Calculated properties

| formula | symmetry | case | functional | result |
|---|---|---|---|---|
| HfMnSb2 | P-3m1 | transition: Curie | r2SCAN linear response, Monte Carlo | Curie temperature by linear response 354 K |
| UO2Cl | Cmmm | - | r2SCAN+rVV10 | magnetic moment 0.00 μB per atom |